Computed values

r²SCAN with HSE06 band edges predicts that Ca2Hf7O16 (space group R-3) (remark: only lower bounds) has a p-type pinning energy E_pin(p) − E_VBM of 1.51 eV and an n-type doping limit (E_CBM − E_F) of 0.87 eV. r²SCAN with HSE06 band edges predicts that Be2TeSe (space group I-42d) has a p-type pinning energy E_pin(p) − E_VBM of -0.67 eV and an n-type doping limit (E_CBM − E_F) of 0.51 eV. r²SCAN+rVV10 with HSE06 band edges gives Ag2CdGeSeTe3 (space group Cm) a p-type pinning energy E_pin(p) − E_VBM of 0.06 eV and an n-type doping limit (E_CBM − E_F) of 0.18 eV. r²SCAN with HSE06 band edges gives Ga2SiS (space group I-42d) a p-type pinning energy E_pin(p) − E_VBM of 0.49 eV and an n-type doping limit (E_CBM − E_F) of 0.57 eV. r²SCAN with HSE06 band edges gives KNaS (space group Pnma) (remark: only lower bounds) a p-type pinning energy E_pin(p) − E_VBM of -0.16 eV and an n-type doping limit (E_CBM − E_F) of 0.02 eV. r²SCAN with HSE06 band edges predicts that pseudocubic P4Si3 (space group P-43m) has a p-type pinning energy E_pin(p) − E_VBM of 0.15 eV and an n-type doping limit (E_CBM − E_F) of -1.60 eV. r²SCAN with HSE06 band edges gives CuSe2Y (space group P2/m) a p-type pinning energy E_pin(p) − E_VBM of 0.31 eV and an n-type doping limit (E_CBM − E_F) of 0.75 eV. r²SCAN with HSE06 band edges predicts that ordered Cd0.2Zn0.8Se (space group I-4m2) has a p-type pinning energy E_pin(p) − E_VBM of -0.40 eV and an n-type doping limit (E_CBM − E_F) of -0.23 eV. r²SCAN with HSE06 band edges predicts that double perovskite Ba2O6SbSc has a p-type pinning energy E_pin(p) − E_VBM of 0.65 eV and an n-type doping limit (E_CBM − E_F) of 1.60 eV. r²SCAN with HSE06 band edges predicts that BaO8P2Pd (space group C2/m) has a p-type pinning energy E_pin(p) − E_VBM of 0.05 eV. r²SCAN with HSE06 band edges predicts that perovskite GaO3Y has a p-type pinning energy E_pin(p) − E_VBM of 1.13 eV and an n-type doping limit (E_CBM − E_F) of 1.21 eV. r²SCAN with HSE06 band edges gives Ba2O6TiZr (space group Fm-3m) (remark: only lower bounds) a p-type pinning energy E_pin(p) − E_VBM of 0.87 eV and an n-type doping limit (E_CBM − E_F) of -0.52 eV. r²SCAN with HSE06 band edges gives Li8Nb7O24Ta (space group R3) (remark: only lower bounds) a p-type pinning energy E_pin(p) − E_VBM of 2.21 eV and an n-type doping limit (E_CBM − E_F) of 0.49 eV. r²SCAN+rVV10 with HSE06 band edges predicts that BaS3Sn (space group Pnma) has a p-type pinning energy E_pin(p) − E_VBM of 0.18 eV and an n-type doping limit (E_CBM − E_F) of -0.48 eV. r²SCAN+rVV10 with HSE06 band edges predicts that ordered Mg0.5Cd0.5Te (space group Pmc21) has a p-type pinning energy E_pin(p) − E_VBM of -0.01 eV and an n-type doping limit (E_CBM − E_F) of 0.09 eV. r²SCAN+rVV10 with HSE06 band edges predicts that Cs2H12N6Sn (space group P-3) (remark: only lower bounds) has a p-type pinning energy E_pin(p) − E_VBM of 1.89 eV. r²SCAN with HSE06 band edges gives SrGa2Si2O8 (space group C2/c) (remark: only lower bounds) a p-type pinning energy E_pin(p) − E_VBM of 2.72 eV. r²SCAN with HSE06 band edges gives Li5O4Tl (space group P42/nmc) a p-type pinning energy E_pin(p) − E_VBM of 1.54 eV and an n-type doping limit (E_CBM − E_F) of 0.39 eV. r²SCAN with HSE06 band edges gives O7Si2Y2 (space group P21/m) (remark: only lower bounds) a p-type pinning energy E_pin(p) − E_VBM of 0.87 eV and an n-type doping limit (E_CBM − E_F) of 1.58 eV. r²SCAN+rVV10 with HSE06 band edges predicts that ordered In0.5Al0.5Sb (space group P-4m2) has a p-type pinning energy E_pin(p) − E_VBM of -0.57 eV and an n-type doping limit (E_CBM − E_F) of -0.13 eV. r²SCAN with HSE06 band edges predicts that Ga3AlP4 (space group I-42m) has a p-type pinning energy E_pin(p) − E_VBM of -0.40 eV and an n-type doping limit (E_CBM − E_F) of -0.33 eV. r²SCAN+rVV10 with HSE06 band edges predicts that Cd2MgSe4Zn (space group I-4) has a p-type pinning energy E_pin(p) − E_VBM of 0.01 eV and an n-type doping limit (E_CBM − E_F) of -0.45 eV. r²SCAN with HSE06 band edges predicts that fergusonite HoO4Ta (space group C2/c) (remark: only lower bounds) has a p-type pinning energy E_pin(p) − E_VBM of 1.19 eV and an n-type doping limit (E_CBM − E_F) of 0.52 eV. r²SCAN with HSE06 band edges gives K2O5Si2 (space group Cc) (remark: only lower bounds) a p-type pinning energy E_pin(p) − E_VBM of 1.66 eV and an n-type doping limit (E_CBM − E_F) of 0.95 eV.